Calculated properties

PtSi (platinum silicide) (Pnma, No. 62), interstitial Cl atom, having pushed one Pt off its site | PBEsol + defect scattering theory (remark: not checked against measurements; the crystal distorts easily, so it may depend on the cell; less reliable, as a host atom has left its site; may depend on the cell's size) | direction-averaged residual resistivity per atomic percent in the dilute limit: 68.5 μΩ cm per at.% | Δρ<sub>0</sub>,a/c in the dilute limit: 71.7 μΩ cm per at.% | b-axis residual resistivity per atomic percent in the dilute limit: 62.2 μΩ cm per at.% | specific residual resistivity along the c axis (dilute limit): 71.7 μΩ cm per at.%